DFT results

[PBEsol] α-cristobalite SiO2(101) surface with 4.9 single silanol groups per nm², band of the antisymmetric deformation of CH3 bonded to Si (6 modes per cell) at the reacting site before the step O-SiMe3* + Al2Me6 → O-Al2Me5* + SiMe4 (earlier: SiMe3(NMe2) binds at O-H and loses NMe2 as HNMe2), 1.6 nm² cell (remark: such values missed their lab check in r2SCAN+rVV10): intensity-weighted centroid of the harmonic frequencies = 1390 cm⁻¹
[RPBE at r2SCAN's lattice] cubic Y2O3 [Ia-3], Al on Y's site next to Si on Y's site, charge +1, C1 symmetry, local vibrational mode: the 2nd highest of 5, mainly a stretch of O-Si (remark: its lab check passed, but had no case like this): ω_harm = 762 cm⁻¹
[r2SCAN+rVV10] a-InGaZnO4 with 6.9 surface OH sites per nm², band of the O-H stretch of OH bonded to Ga (one mode per cell) at the reacting site before the step O-H* + WF6 → O-WF5* + HF, 1.2 nm² cell (remark: such values missed their lab check in r2SCAN+rVV10; one small patch, and a learned potential made the glass): harmonic vibrational wavenumber ν̃ = 3814 cm⁻¹, anharmonic vibrational frequency in the Morse approximation = 3628 cm⁻¹, ω_harm (D in place of H) = 2776 cm⁻¹
[r2SCAN] wurtzite AlN [P63mc], interstitial N next to interstitial N, charge +1, C1 symmetry, local vibrational mode: the 3rd highest of 3, shared by the defect's N and N: ω_harm = 1100 cm⁻¹, harmonic vibrational wavenumber after double ¹⁴N → ¹⁵N substitution of the defect's two N atoms = 1077 cm⁻¹, harmonic wavenumber ν̃ with one nitrogen-14 atom 1.40 Å from the defect's nitrogen replaced by nitrogen-15 = 1088 cm⁻¹
[PBEsol] pristine Rh(111) slab, band of the wag of NH2 bonded to two Rh (2 modes per cell) at the reacting site after the step N2H4 → NH2* + NH2* (N2H4 dissociates at its N-N bond), 1.0 nm² cell (remark: such values missed their lab check in r2SCAN+rVV10; the product may have lower forms): intensity-weighted centroid of the harmonic frequencies = 707 cm⁻¹
[HSE06 at r2SCAN's lattice] GaP, H-H pair (H_i–H_i), charge 0, D2d symmetry, local vibrational mode: the 2nd highest of 3, mainly a rattling of the whole H2 molecule, 2-fold degenerate: vibrational wavenumber in the harmonic approximation using a cell with 64 sites and a single k point = 827 cm⁻¹
[r2SCAN+rVV10] pristine Ru(0001) slab, gain peak (mostly the C-H stretch of CH bonded to two C and N) in the infrared difference spectrum (after less before, reacting groups only, field normal to the surface, 20 cm-1 line width) of the step SiH3(NiPr2) → SiH3* + NiPr2*, 1.0 nm² cell (remark: such values missed their lab check in r2SCAN+rVV10; the product may have lower forms): harmonic vibrational wavenumber ν̃ = 2691 cm⁻¹
[r2SCAN] cuprite Cu2O, N-vacancy pair (N_O–V_O), charge -1, Cs but nearly C3v symmetry, local vibrational mode: the 2nd highest of 3 (remark: its lab check passed, but had no case like this; the structure may be metastable in r2SCAN): ω_harm = 699 cm⁻¹, harmonic vibrational frequency with the defect's ¹⁴N replaced by ¹⁵N = 681 cm⁻¹